DFT results

Within a learned potential, on slabs that it relaxed and DFT didn't, KGdCu2O4 in #123 is found to have an area-weighted surface energy of the Wulff shape (MLIP-relaxed slabs, no DFT relaxation) of 0.95 J/m², a Wulff area fraction of the main facet family from slabs relaxed with a machine-learning potential but not with DFT of 28 %, an equilibrium crystal shape (ECS) flatness (slabs relaxed by ML potential, not DFT) of 1.65, a Wulff shape elongation (MLIP-relaxed slabs, no DFT relaxation) of 1 and a sphericity of the equilibrium crystal shape from slabs relaxed with a machine-learning potential rather than DFT of 0.90.

A (10-10) slab of Zr5Al3C in #193 was studied in r2SCAN, where its H2O adsorption energy ΔE_ads in the molecular state from r2SCAN equals -0.94 eV.

Within r2SCAN+rVV10, Sc3Ge6SbTe12 in #2 is found to have an E_f of -0.49 eV per atom.

Within r2SCAN+rVV10, Pt16O31 in #6 (spin-unpolarized) is found to have a D_calc of 11.87 g cm⁻³ and a crystal binding energy relative to isolated atoms of 4.59 eV per atom.